First-principles data

PtSnO2 [R-3m]; DFT (r2SCAN); average volume per atom: 14.7 Å^3/atom
LuZr2B6 [R-3m]; DFT-PBEsol; average volume per atom: 10.3 Å^3/atom
TiNbC [P3m1]; vdW-DF-cx; average volume per atom: 13.3 Å^3/atom
KMgCl3 [Pm-3m]; DFT-PBE; average volume per atom: 25.2 Å^3/atom